First-principles data

Crystal  Case  Functional  Remark  Result
amorphous HfO₂ surface bearing 6.7 OH groups per nm²  reaction O-H* + Hf(NMe2)4 → O-Hf(NMe2)3* + HNMe2 (Hf(NMe2)4 = tetrakis(dimethylamido)hafnium) at a full inhibitor layer of 1-hexyne (bound by BuCCH + OH* → C6H9* + H2O; 5.0 per nm²), at a gas pressure of 10 Pa, in a 1.19 nm² simulation cell  transition-state theory on r²SCAN+rVV10  not checked against measurements; from a constrained structure, not a true saddle; one patch of a glass that a learned potential made; the final products' energy is unknown; with estimated vibrations  log10 of the net rate per site in s⁻¹ at 150 °C, ignoring competing reactions -61.2; log10 of the net rate per site in s⁻¹ at 250 °C, ignoring competing reactions -50.5; log10 of the net rate per site in s⁻¹ at 350 °C, ignoring competing reactions -43.3
TiN(100) (clean surface)  reaction C6H5S* + H2 → PhSH + H* at a full inhibitor layer of benzenethiol (bound by PhSH → C6H5S* + ½ H2; 2.8 per nm²), A = 1.78 nm² per cell  RPBE//r²SCAN+rVV10  r2SCAN+rVV10 missed its lab check on layers' densities and losses  activation barrier from the adsorbed state 0.85 eV; apparent barrier (transition state vs. separated reactants) 0.93 eV; energy of the adsorbed products relative to the separated reactants 0.88 eV
amorphous SiO2 with 4.1 OH per nm²  dicarbonyl(methylcyclopentadienyl)(nitrosyl)molybdenum adsorbed on a full inhibitor layer of bis(dimethylamino)dimethylsilane (bound by SiMe2(NMe2)2 + H* → SiC4H12N* + C2H7N; 2.1 per nm²), less one molecule per cell,, 1.45 nm² cell  optB88-vdW//r²SCAN+rVV10  not checked against measurements; one patch of a glass that a learned potential made; the reference layer relaxed to a lower form; the slab has a lower form  E_ads of the molecule (negative = bound) -1.01 eV